Relaxed structures from a DFT study of Ni at the coincidence interface of Ir(111) with Ta-terminated WC-type TaN(0001)

They can include metastable forms and reference structures, such as a clean host or a free molecule. Learned potentials proposed many of the starting structures, and made any amorphous part.

A periodic cell (Ir95N39NiTa52, net moment 0.6 μB), relaxed in r2SCAN with the first 42 atoms held:
187
Lattice="10.8748 0 0 -5.4374 9.4178 0 -5.4374 3.1393 24.319" pbc="T T T"
N 0.795 2.905 20.418
N 3.692 3.577 20.423
N -1.303 5.081 20.423
N 1.629 5.771 20.401
N -6.347 6.482 20.418
N -0.437 7.926 20.418
N 2.497 8.655 20.423
N -4.267 4.31 20.462
N -3.405 7.219 20.454
N -5.475 9.406 20.454
N -2.546 10.105 20.454
N 0.405 10.814 20.462
N -7.564 11.607 20.462
Ta 5.283 3.018 21.908
Ta -2.583 3.983 21.908
Ta 0.355 4.648 21.879
Ta 3.238 5.229 21.879
Ta -4.751 5.972 21.906
Ta -1.693 6.804 21.905
Ta 1.294 7.435 21.879
Ta -6.691 8.131 21.905
Ta -3.809 8.91 21.89
Ta -0.793 9.563 21.906
Ta -8.689 10.312 21.908
Ta -5.882 11.196 21.906
Ta -3.043 11.796 21.905
Ir 1.629 5.771 24.042
Ir 0.355 3.316 24.122
Ir 3.125 3.526 24.098
Ir -1.063 5.597 24.098
Ir -6.483 5.896 24.122
Ir -5.123 8.137 24.125
Ir 0.139 8.101 24.122
Ir -8.05 8.189 24.098
Ir -2.482 8.158 24.125
Ir -3.821 10.435 24.125
Ir -3.694 5.772 24.177
Ir -6.584 10.38 24.177
Ir -1.148 10.579 24.177
Ir -2.432 3.304 24.312
Ir -5.079 3.487 24.312
Ir -9.352 10.521 24.312
Ir 3.027 1.806 2.13
Ir 5.729 1.824 2.106
Ir 0.285 1.9 2.136
Ir 8.434 1.877 2.106
Ir -1.118 4.219 2.102
Ir 1.65 4.2 2.089
Ir 4.346 4.168 2.101
Ir 7.036 4.193 2.106
Ir -2.503 6.543 2.131
Ir 0.257 6.538 2.089
Ir 5.653 6.542 2.137
Ir 2.979 6.575 2.089
Ir -1.051 8.87 2.136
Ir 1.658 8.926 2.101
Ir 4.363 8.963 2.13
Ir -3.808 8.91 2.203
Ir 4.359 1.046 4.335
Ir -1.083 1.08 4.335
Ir 7.077 1.055 4.314
Ir -2.45 3.429 4.313
Ir 0.274 3.439 4.324
Ir 2.982 3.417 4.326
Ir 5.695 3.409 4.313
Ir -3.828 5.767 4.335
Ir -1.086 5.776 4.326
Ir 1.629 5.77 4.31
Ir 4.325 5.763 4.323
Ir 0.287 8.11 4.324
Ir 2.99 8.119 4.326
Ir 1.629 1.071 4.358
Ir -5.176 8.121 4.359
Ir -2.442 8.12 4.358
Ir -1.092 2.623 6.532
Ir 4.329 2.646 6.528
Ir 7.066 2.631 6.511
Ir -2.427 4.994 6.528
Ir 5.716 4.989 6.532
Ir 0.262 9.7 6.531
Ir 2.984 9.672 6.527
Ir 1.616 2.64 6.559
Ir 0.278 4.988 6.565
Ir 2.982 4.993 6.564
Ir -3.799 7.344 6.555
Ir -1.077 7.348 6.559
Ir 1.626 7.332 6.564
Ir 4.348 7.325 6.558
Ir -5.17 9.685 6.555
Ir -2.458 9.702 6.556
Ir 2.949 1.845 8.744
Ir 8.415 1.794 8.7
Ir 5.666 1.881 8.699
Ir 4.361 4.241 8.75
Ir 7.116 4.218 8.699
Ir -2.432 6.59 8.744
Ni -3.809 8.909 8.732
Ir 1.587 8.902 8.75
Ir 4.37 8.877 8.744
Ir 0.257 1.802 8.767
Ir -1.063 4.17 8.75
Ir 1.64 4.194 8.798
Ir 0.258 6.549 8.798
Ir 2.989 6.568 8.798
Ir 5.751 6.568 8.767
Ir -1.123 8.943 8.769
Ir -2.415 3.318 10.876
Ir 5.772 3.495 10.876
Ir 1.527 10.496 10.876
Ir -3.691 5.747 10.999
Ir -5.134 8.121 11.033
Ir -2.463 8.155 11.033
Ir -6.607 10.389 10.998
Ir -3.83 10.453 11.034
Ir -1.13 10.592 10.997
Ir 0.348 3.35 11.073
Ir 3.088 3.534 11.085
Ir -1.039 5.624 11.086
Ir 4.366 5.872 11.074
Ir 0.173 8.09 11.076
Ir 2.835 8.152 11.085
Ir 1.629 5.77 11.179
Ta -0.453 1.77 13.284
Ta 2.383 2.365 13.278
Ta 5.29 3.019 13.284
Ta -2.585 3.978 13.283
Ta 0.342 4.652 13.325
Ta 3.241 5.217 13.325
Ta -4.741 5.97 13.285
Ta -1.697 6.823 13.278
Ta 1.302 7.444 13.325
Ta 4.202 8.127 13.278
Ta -3.808 8.911 13.273
Ta -0.795 9.576 13.286
Ta 2.183 10.318 13.284
N -2.122 2.186 14.736
N -4.266 4.315 14.736
N -3.404 7.222 14.73
N -5.473 9.403 14.73
N -2.55 10.105 14.73
N 0.4 10.812 14.737
N 0.792 2.902 14.775
N 3.693 3.573 14.771
N -1.307 5.082 14.771
N 1.629 5.771 14.796
N 4.531 6.48 14.775
N -0.437 7.93 14.775
N 2.499 8.658 14.771
Ta -3.809 8.91 16.149
Ta 2.466 2.382 16.16
Ta 5.391 3.102 16.158
Ta -2.564 3.847 16.158
Ta 0.369 4.57 16.175
Ta 3.299 5.28 16.176
Ta -4.657 6.008 16.16
Ta -1.725 6.74 16.16
Ta 1.218 7.463 16.176
Ta -6.731 8.191 16.16
Ta -0.872 9.626 16.16
Ta 2.058 10.364 16.158
Ta -5.897 11.096 16.159
N 0.793 2.872 17.596
N 3.723 3.582 17.597
N -4.236 4.317 17.597
N -1.314 5.051 17.597
N 1.629 5.771 17.598
N -6.318 6.496 17.596
N -3.399 7.219 17.593
N -0.464 7.944 17.596
N 2.477 8.679 17.597
N -5.478 9.4 17.593
N -2.55 10.11 17.593
N 0.382 10.837 17.597
N -7.573 11.576 17.597
Ta 5.391 3.102 19.036
Ta -2.564 3.847 19.036
Ta 0.369 4.57 19.02
Ta 3.298 5.281 19.021
Ta -4.657 6.008 19.031
Ta -1.726 6.739 19.028
Ta 1.218 7.462 19.021
Ta -6.731 8.191 19.028
Ta -3.809 8.91 19.03
Ta -0.871 9.626 19.031
Ta -8.816 10.364 19.036
Ta -5.898 11.096 19.031
Ta -2.97 11.8 19.028

A periodic cell (Ir95N39NiTa52, net moment 0.6 μB), relaxed in r2SCAN with the first 42 atoms held:
187
Lattice="10.8748 0 0 -5.4374 9.4178 0 -5.4374 3.1393 24.319" pbc="T T T"
N 0.795 2.905 20.418
N 3.692 3.577 20.423
N -1.303 5.081 20.423
N 1.629 5.771 20.401
N -6.347 6.482 20.418
N -0.437 7.926 20.418
N 2.497 8.655 20.423
N -4.267 4.31 20.462
N -3.405 7.219 20.454
N -5.475 9.406 20.454
N -2.546 10.105 20.454
N 0.405 10.814 20.462
N -7.564 11.607 20.462
Ta 5.283 3.018 21.908
Ta -2.583 3.983 21.908
Ta 0.355 4.648 21.879
Ta 3.238 5.229 21.879
Ta -4.751 5.972 21.906
Ta -1.693 6.804 21.905
Ta 1.294 7.435 21.879
Ta -6.691 8.131 21.905
Ta -3.809 8.91 21.89
Ta -0.793 9.563 21.906
Ta -8.689 10.312 21.908
Ta -5.882 11.196 21.906
Ta -3.043 11.796 21.905
Ir 1.629 5.771 24.042
Ir 0.355 3.316 24.122
Ir 3.125 3.526 24.098
Ir -1.063 5.597 24.098
Ir -6.483 5.896 24.122
Ir -5.123 8.137 24.125
Ir 0.139 8.101 24.122
Ir -8.05 8.189 24.098
Ir -2.482 8.158 24.125
Ir -3.821 10.435 24.125
Ir -3.694 5.772 24.177
Ir -6.584 10.38 24.177
Ir -1.148 10.579 24.177
Ir -2.432 3.304 24.312
Ir -5.079 3.487 24.312
Ir -9.352 10.521 24.312
Ir 3.032 1.807 2.13
Ir 5.737 1.827 2.096
Ir 0.293 1.895 2.145
Ir 8.433 1.878 2.104
Ir -1.114 4.221 2.111
Ir 1.655 4.201 2.089
Ir 4.351 4.168 2.101
Ir 7.039 4.191 2.097
Ir -2.5 6.542 2.131
Ir 0.26 6.539 2.089
Ir 5.658 6.544 2.139
Ir 2.982 6.576 2.089
Ir -1.049 8.872 2.139
Ir 1.662 8.928 2.1
Ir 4.367 8.964 2.131
Ir -3.805 8.91 2.202
Ir 4.368 1.047 4.331
Ir -1.079 1.082 4.331
Ir 7.082 1.057 4.32
Ir -2.446 3.433 4.316
Ir 0.279 3.442 4.322
Ir 2.99 3.418 4.326
Ir 5.701 3.409 4.315
Ir -3.822 5.768 4.333
Ir -1.08 5.78 4.332
Ir 1.635 5.773 4.309
Ir 4.332 5.764 4.323
Ir 0.292 8.113 4.322
Ir 2.995 8.121 4.325
Ir 1.639 1.076 4.361
Ir -5.172 8.122 4.359
Ir -2.431 8.121 4.36
Ir -1.084 2.628 6.533
Ir 4.335 2.645 6.534
Ir 7.074 2.631 6.507
Ir -2.414 4.998 6.53
Ir 5.72 4.99 6.533
Ir 0.268 9.699 6.536
Ir 2.988 9.674 6.527
Ir 1.623 2.645 6.553
Ir 0.285 4.991 6.563
Ir 2.989 4.994 6.564
Ir -3.781 7.345 6.557
Ir 1.628 7.338 6.565
Ir 4.35 7.324 6.555
Ir -1.061 7.355 6.562
Ir -5.162 9.691 6.55
Ir -2.434 9.704 6.561
Ir 8.417 1.798 8.698
Ir 2.975 1.858 8.747
Ir 5.673 1.879 8.698
Ir -1.05 4.173 8.748
Ir 7.126 4.219 8.699
Ir -2.406 6.584 8.748
Ir 1.577 8.901 8.749
Ir 4.361 8.88 8.744
Ir 0.263 1.808 8.769
Ir 1.651 4.198 8.794
Ir 4.369 4.243 8.755
Ir 0.27 6.55 8.79
Ir 2.992 6.571 8.796
Ir 5.767 6.564 8.776
Ir -3.784 8.911 8.751
Ni -1.104 8.958 8.753
Ir -2.407 3.327 10.876
Ir 5.787 3.503 10.879
Ir 1.534 10.501 10.866
Ir -3.679 5.752 11.015
Ir 0.184 8.12 11.031
Ir -6.603 10.397 10.999
Ir -3.83 10.469 11.05
Ir -1.112 10.6 10.998
Ir 0.349 3.365 11.056
Ir 3.097 3.537 11.101
Ir -1.03 5.657 11.065
Ir 4.375 5.868 11.059
Ir -5.123 8.11 11.062
Ir -2.42 8.204 11.065
Ir 2.852 8.155 11.079
Ir 1.64 5.775 11.183
Ta -0.454 1.771 13.283
Ta 2.388 2.369 13.291
Ta 5.272 3.017 13.28
Ta -2.596 3.967 13.285
Ta 0.339 4.648 13.322
Ta 3.235 5.224 13.324
Ta -4.75 5.968 13.286
Ta -1.711 6.79 13.289
Ta 1.285 7.446 13.308
Ta 4.182 8.137 13.287
Ta -3.808 8.899 13.277
Ta -0.804 9.565 13.28
Ta 2.174 10.316 13.28
N -2.128 2.183 14.733
N -4.273 4.313 14.736
N -3.413 7.217 14.732
N -5.479 9.405 14.73
N -2.552 10.101 14.732
N 0.388 10.81 14.732
N 0.789 2.901 14.776
N 3.687 3.576 14.773
N -1.312 5.077 14.772
N 1.622 5.773 14.791
N 4.524 6.482 14.776
N -0.449 7.926 14.771
N 2.489 8.655 14.768
Ta 2.462 2.381 16.163
Ta 5.385 3.101 16.157
Ta -2.569 3.844 16.158
Ta 0.365 4.569 16.175
Ta 3.293 5.281 16.176
Ta -4.664 6.006 16.161
Ta -1.731 6.737 16.162
Ta 1.212 7.462 16.171
Ta -6.737 8.191 16.162
Ta -3.815 8.909 16.151
Ta -0.878 9.624 16.158
Ta 2.052 10.362 16.156
Ta -5.903 11.095 16.16
N 0.789 2.871 17.596
N 3.72 3.582 17.597
N -4.24 4.316 17.597
N -1.318 5.05 17.597
N 1.625 5.771 17.597
N -6.322 6.496 17.597
N -3.403 7.218 17.594
N -0.468 7.943 17.595
N 2.472 8.678 17.595
N -5.482 9.4 17.594
N -2.553 10.109 17.594
N 0.379 10.836 17.596
N -7.577 11.575 17.596
Ta 5.389 3.102 19.036
Ta -2.566 3.846 19.036
Ta 0.367 4.57 19.02
Ta 3.296 5.281 19.021
Ta -4.66 6.008 19.032
Ta -1.728 6.739 19.029
Ta 1.216 7.462 19.02
Ta -6.733 8.191 19.029
Ta -3.811 8.91 19.031
Ta -0.873 9.626 19.031
Ta -8.819 10.364 19.035
Ta -5.9 11.096 19.031
Ta -2.972 11.8 19.029

A periodic cell (Ir95N39NiTa52), relaxed in r2SCAN with the first 42 atoms held:
187
Lattice="10.8748 0 0 -5.4374 9.4178 0 -5.4374 3.1393 24.319" pbc="T T T"
N 0.795 2.905 20.418
N 3.692 3.577 20.423
N -1.303 5.081 20.423
N 1.629 5.771 20.401
N -6.347 6.482 20.418
N -0.437 7.926 20.418
N 2.497 8.655 20.423
N -4.267 4.31 20.462
N -3.405 7.219 20.454
N -5.475 9.406 20.454
N -2.546 10.105 20.454
N 0.405 10.814 20.462
N -7.564 11.607 20.462
Ta 5.283 3.018 21.908
Ta -2.583 3.983 21.908
Ta 0.355 4.648 21.879
Ta 3.238 5.229 21.879
Ta -4.751 5.972 21.906
Ta -1.693 6.804 21.905
Ta 1.294 7.435 21.879
Ta -6.691 8.131 21.905
Ta -3.809 8.91 21.89
Ta -0.793 9.563 21.906
Ta -8.689 10.312 21.908
Ta -5.882 11.196 21.906
Ta -3.043 11.796 21.905
Ir 1.629 5.771 24.042
Ir 0.355 3.316 24.122
Ir 3.125 3.526 24.098
Ir -1.063 5.597 24.098
Ir -6.483 5.896 24.122
Ir -5.123 8.137 24.125
Ir 0.139 8.101 24.122
Ir -8.05 8.189 24.098
Ir -2.482 8.158 24.125
Ir -3.821 10.435 24.125
Ir -3.694 5.772 24.177
Ir -6.584 10.38 24.177
Ir -1.148 10.579 24.177
Ir -2.432 3.304 24.312
Ir -5.079 3.487 24.312
Ir -9.352 10.521 24.312
Ir 3.024 1.8 2.133
Ir 5.729 1.819 2.097
Ir 0.282 1.894 2.141
Ir 8.428 1.873 2.099
Ir -1.121 4.21 2.103
Ir 1.647 4.194 2.092
Ir 4.345 4.162 2.102
Ir 7.034 4.183 2.099
Ir -2.506 6.536 2.134
Ir 0.254 6.531 2.091
Ir 5.652 6.537 2.138
Ir 2.976 6.569 2.091
Ir -1.056 8.864 2.138
Ir 1.654 8.921 2.103
Ir 4.361 8.959 2.132
Ir -3.811 8.904 2.202
Ir 4.357 1.039 4.333
Ir 7.074 1.046 4.313
Ir -1.091 1.071 4.333
Ir -2.457 3.418 4.321
Ir 0.267 3.429 4.332
Ir 2.978 3.408 4.327
Ir 5.691 3.398 4.314
Ir -3.834 5.755 4.332
Ir -1.091 5.767 4.332
Ir 1.624 5.761 4.311
Ir 4.321 5.753 4.323
Ir 0.284 8.101 4.322
Ir 2.985 8.111 4.327
Ir 1.625 1.065 4.359
Ir -5.184 8.111 4.359
Ir -2.444 8.108 4.357
Ir -1.1 2.609 6.54
Ir 4.321 2.635 6.534
Ir 7.057 2.615 6.512
Ir -2.431 4.977 6.529
Ir 5.706 4.974 6.532
Ir -3.803 7.326 6.549
Ir 0.258 9.688 6.534
Ir 2.972 9.656 6.536
Ir 1.611 2.632 6.563
Ir 0.27 4.973 6.566
Ir 2.974 4.981 6.566
Ir -1.076 7.333 6.556
Ir 1.619 7.319 6.569
Ir 4.335 7.309 6.556
Ir -5.181 9.676 6.553
Ir -2.456 9.694 6.551
Ir 8.394 1.774 8.717
Ir 5.658 1.872 8.708
Ir 7.11 4.194 8.698
Ir -2.429 6.556 8.747
Ir 0.247 1.79 8.777
Ir 2.967 1.844 8.764
Ir -1.074 4.143 8.764
Ir 1.634 4.176 8.798
Ir 4.353 4.225 8.753
Ir 0.252 6.522 8.792
Ir 5.746 6.544 8.768
Ir 2.978 6.555 8.801
Ir -3.807 8.899 8.756
Ir -1.12 8.924 8.768
Ir 1.57 8.89 8.768
Ir 4.345 8.865 8.75
Ir -2.448 3.286 10.895
Ir 5.753 3.491 10.873
Ir 1.428 10.464 10.924
Ni -1.153 10.564 10.915
Ir -3.703 5.72 11.005
Ir -2.453 8.152 11.039
Ir -6.624 10.367 11.017
Ir 0.337 3.335 11.065
Ir 3.077 3.491 11.08
Ir -1.057 5.603 11.094
Ir 4.362 5.839 11.056
Ir -5.134 8.089 11.065
Ir 0.156 8.059 11.07
Ir 2.822 8.138 11.089
Ir -3.826 10.45 11.07
Ir 1.623 5.75 11.186
Ta -0.781 9.595 13.23
Ta -0.453 1.776 13.289
Ta 2.405 2.384 13.29
Ta 5.304 3.017 13.274
Ta -2.569 3.992 13.289
Ta 0.346 4.652 13.327
Ta 3.246 5.23 13.323
Ta -4.741 5.987 13.287
Ta -1.684 6.83 13.286
Ta 1.301 7.451 13.325
Ta -6.683 8.153 13.289
Ta -3.786 8.921 13.28
Ta 2.18 10.338 13.295
N -2.114 2.199 14.741
N -4.257 4.326 14.734
N -3.399 7.231 14.731
N -5.47 9.416 14.731
N -2.547 10.111 14.732
N 0.415 10.821 14.731
N 0.798 2.908 14.778
N 3.7 3.583 14.768
N -1.299 5.092 14.776
N 1.631 5.78 14.795
N 4.534 6.491 14.775
N -0.431 7.955 14.756
N 2.499 8.672 14.773
Ta -0.868 9.637 16.143
Ta 2.472 2.389 16.162
Ta 5.397 3.11 16.155
Ta -2.559 3.857 16.16
Ta 0.373 4.579 16.177
Ta 3.302 5.289 16.175
Ta -4.653 6.016 16.16
Ta -1.72 6.751 16.16
Ta 1.221 7.473 16.174
Ta -6.728 8.199 16.163
Ta -3.805 8.917 16.151
Ta 2.062 10.373 16.161
Ta -5.893 11.104 16.162
N 0.796 2.877 17.597
N 3.727 3.588 17.596
N -4.234 4.323 17.596
N -1.311 5.058 17.597
N 1.632 5.777 17.598
N -6.315 6.502 17.596
N -3.396 7.224 17.593
N -0.462 7.953 17.592
N 2.479 8.684 17.597
N -5.475 9.405 17.595
N -2.544 10.115 17.592
N 0.383 10.841 17.594
N -7.57 11.582 17.599
Ta 5.392 3.105 19.035
Ta -2.563 3.85 19.037
Ta 0.371 4.573 19.021
Ta 3.3 5.284 19.02
Ta -4.656 6.011 19.031
Ta -1.724 6.743 19.028
Ta 1.219 7.466 19.02
Ta -6.729 8.194 19.029
Ta -3.807 8.913 19.031
Ta -0.87 9.63 19.028
Ta -8.816 10.367 19.037
Ta -5.896 11.099 19.032
Ta -2.969 11.803 19.028

A slab (Ir96N39NiTa52, net moment 3.7 μB), relaxed in r2SCAN with the first 42 atoms held:
188
Lattice="10.8748 0 0 -5.4374 9.4178 0 0 0 34.94" pbc="T T F"
N 0.794 2.904 13.614
N 3.691 3.576 13.62
N -1.304 5.081 13.62
N 1.628 5.771 13.597
N 4.528 6.481 13.614
N -0.437 7.926 13.614
N 2.497 8.654 13.62
N 2.89 0.687 13.651
N 5.841 1.395 13.658
N 8.748 2.189 13.658
N 6.608 4.309 13.658
N -3.405 7.219 13.651
N 5.399 9.405 13.651
Ta 4.644 0.145 15.103
Ta 7.623 0.894 15.105
Ta -0.446 1.777 15.103
Ta 2.394 2.377 15.102
Ta 5.282 3.017 15.105
Ta 8.292 3.983 15.105
Ta 0.354 4.648 15.075
Ta 3.237 5.228 15.075
Ta 6.123 5.971 15.103
Ta -1.693 6.804 15.102
Ta 1.293 7.435 15.075
Ta 4.184 8.131 15.102
Ta -3.809 8.91 15.086
Ir 1.628 5.771 17.238
Ir 1.616 1.017 17.322
Ir 0.355 3.316 17.318
Ir 3.124 3.526 17.295
Ir -1.064 5.597 17.295
Ir 4.391 5.895 17.318
Ir 0.139 8.101 17.318
Ir 5.751 8.137 17.322
Ir -2.483 8.158 17.322
Ir 2.824 8.189 17.295
Ir 9.727 0.962 17.374
Ir 4.289 1.16 17.374
Ir 7.18 5.771 17.374
Ir 6.96 1.103 17.509
Ir 8.442 3.304 17.509
Ir 5.795 3.487 17.509
Ni 3.721 3.593 4.753
Ta 4.557 0.213 6.501
Ta 7.486 0.94 6.508
Ta -0.466 1.665 6.508
Ta 2.45 2.372 6.49
Ta 5.415 3.107 6.492
Ta 8.324 3.842 6.508
Ta 0.369 4.563 6.495
Ta 3.296 5.308 6.486
Ta 6.232 6.015 6.501
Ta -1.719 6.736 6.504
Ta 1.204 7.463 6.502
Ta 4.14 8.188 6.506
Ta -3.809 8.903 6.509
N 2.882 0.685 7.971
N 5.818 1.413 7.973
N 8.74 2.148 7.972
N 0.78 2.871 7.968
N 3.72 3.595 7.953
N 6.658 4.326 7.972
N -1.297 5.046 7.962
N 1.617 5.778 7.963
N 4.562 6.505 7.968
N -3.395 7.215 7.966
N -0.467 7.948 7.962
N 2.466 8.671 7.968
N 5.393 9.393 7.971
Ta 3.301 5.286 9.349
Ta 4.556 0.215 9.36
Ta 7.485 0.942 9.363
Ta -0.462 1.667 9.362
Ta 2.466 2.388 9.355
Ta 5.392 3.112 9.359
Ta 8.319 3.84 9.362
Ta 0.373 4.564 9.35
Ta 6.227 6.011 9.36
Ta -1.72 6.737 9.357
Ta 1.211 7.462 9.352
Ta 4.139 8.187 9.359
Ta -3.81 8.909 9.363
N 2.886 0.696 10.799
N 5.815 1.421 10.8
N 8.738 2.154 10.801
N 0.792 2.873 10.79
N 3.721 3.59 10.785
N 6.643 4.319 10.8
N -1.306 5.049 10.789
N 1.628 5.771 10.778
N 4.556 6.495 10.79
N -3.395 7.217 10.798
N -0.464 7.944 10.789
N 2.47 8.673 10.791
N 5.394 9.396 10.8
Ta 4.565 0.209 12.232
Ta 7.494 0.944 12.237
Ta -0.461 1.677 12.232
Ta 2.466 2.384 12.225
Ta 5.391 3.104 12.235
Ta 8.312 3.846 12.236
Ta 0.371 4.569 12.212
Ta 3.297 5.282 12.211
Ta 6.218 6.007 12.232
Ta -1.724 6.738 12.226
Ta 1.217 7.46 12.213
Ta 4.142 8.189 12.227
Ta -3.809 8.91 12.234
Ir 0.258 0.258 19.609
Ir 2.979 0.3 19.609
Ir 8.371 0.263 19.647
Ir -1.047 2.592 19.65
Ir 1.659 2.652 19.618
Ir 4.364 2.69 19.646
Ir -2.407 4.946 19.647
Ir 0.297 4.966 19.612
Ir 2.994 5.021 19.613
Ir 5.723 5.044 19.65
Ir -3.783 7.341 19.608
Ir -1.085 7.308 19.619
Ir 1.599 7.33 19.614
Ir 4.319 7.357 19.619
Ir 5.652 0.265 19.651
Ir 7.068 2.632 19.712
Ir 0.292 1.836 21.838
Ir 2.998 1.853 21.841
Ir -1.065 4.184 21.844
Ir 1.648 4.202 21.835
Ir 4.358 4.23 21.845
Ir 0.264 6.546 21.835
Ir -2.444 6.551 21.841
Ir 2.986 6.572 21.835
Ir 5.713 6.58 21.838
Ir -3.805 8.912 21.83
Ir -1.107 8.903 21.839
Ir 1.606 8.905 21.845
Ir 4.346 8.915 21.841
Ir 8.435 1.838 21.86
Ir 5.699 1.85 21.86
Ir 7.078 4.214 21.86
Ir 1.636 1.064 24.074
Ir 4.35 1.059 24.071
Ir 7.07 1.061 24.067
Ir 9.797 1.065 24.07
Ir 0.28 3.419 24.066
Ir 2.995 3.419 24.064
Ir 5.71 3.423 24.068
Ir 8.435 3.419 24.067
Ir -1.085 5.772 24.065
Ir 1.634 5.774 24.056
Ir 4.35 5.779 24.066
Ir 7.068 5.779 24.07
Ir -2.446 8.127 24.074
Ir 0.272 8.124 24.067
Ir 2.992 8.13 24.065
Ir 5.712 8.131 24.074
Ir 0.278 0.281 26.28
Ir 2.995 0.279 26.28
Ir 5.713 0.279 26.277
Ir 8.433 0.281 26.275
Ir -1.081 2.635 26.277
Ir 1.639 2.636 26.277
Ir 4.354 2.634 26.275
Ir 7.073 2.636 26.274
Ir -2.443 4.99 26.275
Ir 0.278 4.989 26.275
Ir 2.995 4.992 26.274
Ir 5.712 4.992 26.277
Ir -3.803 7.345 26.28
Ir -1.084 7.341 26.278
Ir 1.634 7.343 26.275
Ir 4.352 7.347 26.277
Ir 5.714 1.85 28.447
Ir 0.278 1.852 28.449
Ir 8.434 1.851 28.447
Ir -1.082 4.204 28.446
Ir 1.639 4.205 28.446
Ir 4.357 4.206 28.446
Ir 7.074 4.206 28.447
Ir -2.444 6.559 28.45
Ir 0.276 6.558 28.446
Ir 2.995 6.561 28.446
Ir 5.713 6.56 28.449
Ir -1.082 8.912 28.449
Ir 1.635 8.915 28.446
Ir 2.998 1.849 28.45
Ir -3.801 8.914 28.452
Ir 4.355 8.917 28.45
